{"compound": "C dangling bond (backed by three C, a C on a Si site of the top layer) with added S near the interface of SiO2 on the polar faces of 4H-SiC (model 4)", "system": "1.1 Å into the 4H-SiC from interface 1, the Si face, (0001), of 4H-SiC against SiO2", "method": "HSE06", "remark": "one site in one model; shallow levels aren't counted; a lower structure may be missing; a nearby site is lower; a lower state of another sort isn't counted; its depth differs with its charge", "favored charge state with the Fermi energy at the 4H-SiC VBM [e]": 1, "q(EF = EC), 4H-SiC [e]": -1}